[ωB97X-D3(BJ)] gaseous SiH2FBr⁻, doublet, anion of: bromofluorosilane: Si(center)–H(ligand) distance = 1.496 angstrom, Si–F interatomic distance = 1.693 angstrom, Si–Br interatomic distance = 2.602 angstrom, Br-Si-F bond angle = 165 degrees, Br-Si-H bond angle = 90 degrees, F-Si-H bond angle = 99 degrees
[B3LYP-D4/C-PCM] first transition state in the aqueous cleavage of the Si-H bond of Si(SiH3)F2-H (a cluster model of silicon) by F⁻, 3 further explicit waters, etchant at 1 mol/L, associative path; at this point: Si-F forms and Si-O forms: d(Si–H) for the bond to the leaving group = 1.472 angstrom, imaginary-mode frequency νi (magnitude) = 124 cm^-1
[B3LYP-D4/C-PCM] second transition state in the aqueous oxidation of the Si-H bond of Si(OSiH3)3-H (a cluster model of silicon's native oxide) by HOCl, 3 further explicit waters, etchant at 1 mol/L, multistep oxidation; at this point: H-O forms, Si-H breaks and O-Cl breaks: d(Si–H) for the bond to the leaving group = 1.584 angstrom, imaginary-mode frequency νi (magnitude) = 397 cm^-1
[ωB97X-D3(BJ)] gaseous SiH3(StBu), name: (tert-butanethiolato)silane: Si(center)–H(ligand) distance = 1.483 angstrom, Si–S interatomic distance = 2.119 angstrom, smallest H–Si–H valence angle = 108 degrees, largest angle subtended at Si by two H atoms = 110 degrees, smallest angle between Si–H and Si–S bonds at the same Si atom = 105 degrees, max. bond angle H-Si-S = 113 degrees
[ωB97X-D3(BJ)] the reactant complex of the gas-phase oxidative addition RhCl(PF3)2 + SiH2Cl2 → RhH(SiHCl2)Cl(PF3)2, singlet: distance between the Si and H atoms whose bond is broken in the reaction = 1.46 angstrom, Mayer bond order of the Si–H bond broken in the reaction = 0.95, d(Rh–Si) for the bond formed by the reaction = 3.63 angstrom, MBO(Rh–Si) for the bond formed during the reaction = 0.00, d(Rh–H) for the bond formed by the reaction = 3.93 angstrom, MBO(Rh–H) for the bond formed during the reaction = 0.00
[B3LYP-D4/C-PCM] intermediate in the aqueous cleavage of the Si-H bond of SiH(SiH3)2-H (a cluster model of silicon) by HO2⁻ (keeping its O-O bond), 3 further explicit waters, etchant at 1 mol/L, associative path; at this point: adduct: d(Si–H) for the bond to the leaving group = 1.499 angstrom, length of the new Si-O bond = 1.984 angstrom, angle between the newly formed bond and the leaving-group bond = 86 degrees
[B3LYP-D4/C-PCM] second transition state in the aqueous cleavage of the Si-H bond of SiHF2-H by HF, 3 further explicit waters, etchant at 1 mol/L, associative path; at this point: Si-H breaks and H transfer: d(Si–H) for the bond to the leaving group = 1.741 angstrom, imaginary-mode frequency νi (magnitude) = 680 cm^-1
[ωB97X-D3(BJ)] oxidative addition (OA) saddle point of the gas-phase reaction PtCl2(CO)2 + SiH2Cl2 → PtH(SiHCl2)Cl2(CO)2, reaction path with 2S+1 = 1: d(Si–H) of the breaking bond = 1.61 angstrom, Mayer bond order of the scissile silicon–hydrogen bond = 0.70, forming Pt–Si bond length = 2.62 angstrom, Mayer bond order between the bond-forming Pt and Si atoms = 0.30, forming Pt–H bond length = 1.77 angstrom, Mayer bond order between the bond-forming Pt and H atoms = 0.24
[ωB97X-D3(BJ)] homogeneous gas-phase protolytic reaction between SiH(CH3)3 and HCOOH producing Si(CH3)3(OCHO) and H2: Si–H bond distance (reacting bond, first reactant) = 1.49 angstrom, MBO(Si–H) for the reacting bond in the first reactant = 0.94, Si partial charge in the first reactant (Hirshfeld scheme) = 0.36 e, reacting H-O bond distance in reactant 2 = 0.97 angstrom, Mayer bond index for the H-O bond that reacts in the second reactant = 0.95
[ωB97X-D3(BJ)] product complex of the gas-phase reaction MoH2Cp2 + Si(NH2)4 → MoH(NH2)Cp2 + SiH(NH2)3, singlet; second reactant: a molecular model of an amino group; surface modeled: silicon nitride: d(Si–H) for the bond formed by the reaction = 1.49 angstrom, MBO(Si–H) for the bond formed during the reaction = 0.93
[ωB97X-D3(BJ)] homogeneous gas-phase protolytic reaction between SiH(CH3)3 and N2H4 producing Si(CH3)3(NHNH2) and H2: Si–H bond distance (reacting bond, first reactant) = 1.49 angstrom, MBO(Si–H) for the reacting bond in the first reactant = 0.94, Si partial charge in the first reactant (Hirshfeld scheme) = 0.36 e, reacting H-N bond distance in reactant 2 = 1.02 angstrom, Mayer bond index for the H-N bond that reacts in the second reactant = 0.99
[B3LYP-D4/C-PCM] first transition state in the aqueous cleavage of the Si-H bond of SiH2(SiH3)-H (a cluster model of silicon) by HF2⁻, 3 further explicit waters, etchant at 1 mol/L, associative path; at this point: Si-F forms and 2 H transfers: d(Si–H) for the bond to the leaving group = 1.484 angstrom, imaginary-mode frequency νi (magnitude) = 140 cm^-1, forming Si–F bond distance = 2.128 angstrom, entering group–reaction centre–leaving group angle = 82 degrees
[B3LYP-D4/C-PCM] first transition state in the aqueous oxidation of the Si-H bond of Si-H on the dimer of a nine-atom cage cut from Si(100) and capped with H (a cluster model of silicon) by HO2⁻, 3 further explicit waters, etchant at 1 mol/L, multistep oxidation; at this point: Si-O forms: d(Si–H) for the bond to the leaving group = 1.485 angstrom, imaginary-mode frequency νi (magnitude) = 86 cm^-1, forming Si–O bond distance = 2.327 angstrom, entering group–reaction centre–leaving group angle = 79 degrees
[ωB97X-D3(BJ)] gaseous SiHCl2, name: dichlorosilyl radical: Si–H interatomic distance = 1.485 angstrom, Si(center)–Cl(ligand) distance = 2.045 angstrom, ∠Cl–Si–Cl = 110 degrees, Cl-Si-H bond angle = 108 degrees
[ωB97X-D3(BJ)] oxidative addition (OA) saddle point of the gas-phase reaction W(CO)5 + SiH2Cl2 → WH(SiHCl2)(CO)5, reaction path with 2S+1 = 1: d(Si–H) of the breaking bond = 1.48 angstrom, Mayer bond order of the scissile silicon–hydrogen bond = 0.89, forming W–Si bond length = 3.40 angstrom, Mayer bond order between the bond-forming W and Si atoms = 0.05, forming W–H bond length = 2.59 angstrom, Mayer bond order between the bond-forming W and H atoms = 0.04
[B3LYP-D4/C-PCM] intermediate in the aqueous oxidation of the Si-H bond of Si(OSiH3)3-H (a cluster model of silicon's native oxide) by H2O2 with NH3, 3 further explicit waters, etchant at 1 mol/L, its parts already together, multistep oxidation; at this point: adduct: d(Si–H) for the bond to the leaving group = 1.486 angstrom
[B3LYP-D4/C-PCM] transition state in the aqueous cleavage of the Si-H bond of Si(SiH3)3-H (a cluster model of silicon) by H3PO4, 3 further explicit waters, etchant at 1 mol/L, direct path with no adduct; at this point: Si-O forms, Si-H breaks and 2 H transfers: d(Si–H) for the bond to the leaving group = 1.762 angstrom, imaginary-mode frequency νi (magnitude) = 654 cm^-1, forming Si–O bond distance = 1.874 angstrom, entering group–reaction centre–leaving group angle = 177 degrees
[B3LYP-D4/C-PCM] the first transition state in the aqueous oxidation of the Si-H bond of Si(SiH3)F2-H (a cluster model of silicon) by peracetic acid, 3 further explicit waters, etchant at 1 mol/L, multistep oxidation; at this point: Si-O forms and H transfer: d(Si–H) for the bond to the leaving group = 1.477 angstrom, imaginary-mode frequency νi (magnitude) = 423 cm^-1, forming Si–O bond distance = 2.080 angstrom, entering group–reaction centre–leaving group angle = 77 degrees
[B3LYP-D4/C-PCM] first transition state in the aqueous cleavage of the Si-H bond of Si(OSiH3)(SiH3)2-H (a cluster model of silicon's native oxide) by water, 3 further explicit waters, in pure water, associative path; at this point: Si-O forms and 2 H transfers: d(Si–H) for the bond to the leaving group = 1.488 angstrom, imaginary-mode frequency νi (magnitude) = 400 cm^-1, forming Si–O bond distance = 1.880 angstrom, entering group–reaction centre–leaving group angle = 90 degrees
[B3LYP-D4/C-PCM] second intermediate in the aqueous cleavage of the Si-H bond of Si(OSiH3)3-H (a cluster model of silicon's native oxide) by HF2⁻, 3 further explicit waters, etchant at 1 mol/L, associative path; at this point: adduct: d(Si–H) for the bond to the leaving group = 1.484 angstrom, length of the new Si-F bond = 1.748 angstrom, angle between the newly formed bond and the leaving-group bond = 87 degrees
[B3LYP-D4/C-PCM] second transition state in the aqueous oxidation of the Si-H bond of SiH(SiH3)2-H (a cluster model of silicon) by H2O2, 3 further explicit waters, etchant at 1 mol/L, multistep oxidation; at this point: H-O forms, Si-H breaks and O-O breaks: d(Si–H) for the bond to the leaving group = 1.551 angstrom, imaginary-mode frequency νi (magnitude) = 558 cm^-1
[ωB97X-D3(BJ)] gaseous SiH2(NMe3), name: dihydrido(trimethylamine)silicon: Si(center)–H(ligand) distance = 1.528 angstrom, Si–N interatomic distance = 2.017 angstrom, ∠H–Si–H = 95 degrees, H-Si-N bond angle = 90 degrees
[B3LYP-D4/C-PCM] the second transition state in the aqueous cleavage of the Si-H bond of Si(OSiH3)(SiH3)2-H (a cluster model of silicon's native oxide) by HF, 3 further explicit waters, etchant at 1 mol/L, associative path; at this point: Si-H breaks and H transfer: d(Si–H) for the bond to the leaving group = 1.815 angstrom, imaginary-mode frequency νi (magnitude) = 635 cm^-1
[B3LYP-D4/C-PCM] first transition state in the aqueous oxidation of the Si-H bond of Si(OH)3-H by HO2⁻, 3 further explicit waters, etchant at 1 mol/L, multistep oxidation; at this point: Si-O forms: d(Si–H) for the bond to the leaving group = 1.469 angstrom, imaginary-mode frequency νi (magnitude) = 79 cm^-1, forming Si–O bond distance = 2.471 angstrom, entering group–reaction centre–leaving group angle = 75 degrees
[B3LYP-D4/C-PCM] second transition state in the aqueous cleavage of the Si-H bond of Si(SiH3)F2-H (a cluster model of silicon) by HF, 3 further explicit waters, etchant at 1 mol/L, associative path; at this point: Si-H breaks and H transfer: d(Si–H) for the bond to the leaving group = 1.781 angstrom, imaginary-mode frequency νi (magnitude) = 648 cm^-1
[B3LYP-D4/C-PCM] second transition state in the aqueous cleavage of the Si-H bond of SiH(SiH3)2-H (a cluster model of silicon) by water (helped by NH3), 3 further explicit waters, etchant at 1 mol/L, associative path; at this point: Si-H breaks and H transfer: d(Si–H) for the bond to the leaving group = 1.938 angstrom, imaginary-mode frequency νi (magnitude) = 1130 cm^-1
[ωB97X-D3(BJ)] gas-phase oxidative addition Ir(C2H4)Cp + SiH2Cl2 → IrH(SiHCl2)(C2H4)Cp: Si···H distance for the cleaved bond in the product = 2.32 angstrom, BO_Mayer(Si–H) of the broken bond in the product = 0.16, new Ir–Si bond length in the product = 2.28 angstrom, Ir–Si Mayer bond order in the product (new bond) = 0.89, new Ir–H bond length in the product = 1.58 angstrom, Ir–H Mayer bond order in the product (new bond) = 0.77
[ωB97X-D3(BJ)] transition state for gas-phase ligand exchange between SiH3N(CH3)2 and BCl3 to give SiH2ClN(CH3)2 and BHCl2, reaction path with 2S+1 = 1: d(Si–H) of the breaking bond = 1.81 angstrom, Mayer bond order of the scissile silicon–hydrogen bond = 0.35, d(B–Cl) of the breaking bond = 1.90 angstrom, Mayer bond order of the scissile boron–chlorine bond = 0.90, forming Si–Cl bond length = 2.50 angstrom, Mayer bond order between the bond-forming Si and Cl atoms = 0.44
[ωB97X-D3(BJ)] the gas-phase oxidative addition MoCl4 + SiH4 → MoH(SiH3)Cl4 (remark: a species has a lower, rearranged form): Si···H distance for the cleaved bond in the product = 2.12 angstrom, BO_Mayer(Si–H) of the broken bond in the product = 0.10, new Mo–Si bond length in the product = 2.53 angstrom, Mo–Si Mayer bond order in the product (new bond) = 0.83, new Mo–H bond length in the product = 1.63 angstrom, Mo–H Mayer bond order in the product (new bond) = 0.81
[B3LYP-D4/C-PCM] intermediate in the aqueous cleavage of the Si-H bond of Si(OH)3-H by HF2⁻, 3 further explicit waters, etchant at 1 mol/L, associative path; at this point: adduct: d(Si–H) for the bond to the leaving group = 1.482 angstrom, length of the new Si-F bond = 1.761 angstrom, angle between the newly formed bond and the leaving-group bond = 89 degrees
[B3LYP-D4/C-PCM] intermediate in the aqueous cleavage of the Si-H bond of Si(SiH3)3-H (a cluster model of silicon) by water (helped by ethylenediamine), 3 further explicit waters, etchant at 1 mol/L, associative path; at this point: adduct: d(Si–H) for the bond to the leaving group = 1.497 angstrom, length of the new Si-O bond = 1.846 angstrom, angle between the newly formed bond and the leaving-group bond = 92 degrees
[ωB97X-D3(BJ)] gaseous SiH2Et⁻, singlet, anion of: ethyldihydridosilicon: Si(center)–H(ligand) distance = 1.545 angstrom, Si(center)–C(ligand) distance = 1.956 angstrom, C-Si-H bond angle = 97 degrees, ∠H–Si–H = 95 degrees